{"compound": "C14H9BrO3S", "space_group": "P21", "method": "r²SCAN+rVV10", "effective mass of electrons [m0]": 23.00}
{"compound": "BaGaB₄O₈(OH)·H₂O", "space_group": "No. 2", "method": "r²SCAN", "stiffness coefficient c45 [GPa]": 3.1, "stiffness coefficient c46 [GPa]": -0.9, "stiffness coefficient c56 [GPa]": -2.5}